{"formula": "Cu2Al3", "sg": "R-3m, no. 166", "xc": "r2SCAN meta-GGA", "partial DOS of Cu 3d states at EF per eV and Cu atom": 0.099, "partial DOS of Al 3p states at EF per eV and Al atom": 0.22}
{"formula": "Ti3Ir2CuGa2Al", "sg": "Amm2, no. 38", "xc": "r2SCAN meta-GGA", "partial DOS of Ti 3d states at EF per eV and Ti atom": 0.45, "partial DOS of Ir 5d states at EF per eV and Ir atom": 0.16, "partial DOS of Cu 3d states at EF per eV and Cu atom": 0.049, "partial DOS of Ga 4s states at EF per eV and Ga atom": 0.025, "partial DOS of Ga 4p states at EF per eV and Ga atom": 0.069, "partial DOS of Al 3p states at EF per eV and Al atom": 0.058}
{"formula": "Sr2RhIrIn4", "sg": "Amm2, no. 38", "xc": "r2SCAN meta-GGA", "interband imaginary permittivity ε″ at 3 eV": 9.8, "interband imaginary permittivity ε″ at 5 eV": 4.8}
{"formula": "LuRu4B4", "sg": "I41/acd", "xc": "r2SCAN meta-GGA", "EFG Vzz (Lu) [×10²¹ V/m²]": -9.81, "quadrupole asymmetry parameter for lutetium": 0.01, "size of the Lu NMR quadrupolar coupling CQ [MHz]": 828, "highest ν_NQR(Lu) [MHz]": 177, "EFG Vzz (Ru) [×10²¹ V/m²]": -5.67, "quadrupole asymmetry parameter for ruthenium": 0.88}
{"formula": "Sr4RhI3", "sg": "P2/c", "xc": "r²SCAN+rVV10", "atomic volume [A^3/atom]": 37.6}
{"formula": "Sr2Pt2In3Sn", "sg": "Cm, no. 8", "xc": "r2SCAN meta-GGA", "⟨q_Bader⟩(Sr) [e]": 1.37, "⟨q_Bader⟩(Pt) [e]": -1.50, "⟨q_Bader⟩(In) [e]": 0.09, "⟨q_Bader⟩(Sn) [e]": -0.02}
{"formula": "YZrF7", "sg": "P21, no. 4", "xc": "r2SCAN meta-GGA", "C44 [GPa]": 26.8, "C55 [GPa]": 23.7, "C66 [GPa]": 77.9, "C15 [GPa]": 6.2, "C25 [GPa]": 12.5, "C35 [GPa]": -6.7}
{"formula": "MgRh3B", "sg": "Pm-3m, no. 221", "xc": "r2SCAN meta-GGA", "atomic volume [A^3/atom]": 13.5}